Calculated properties

NaSnCl3 (R-3) by r²SCAN => formation energy from the elements -1.49 eV per atom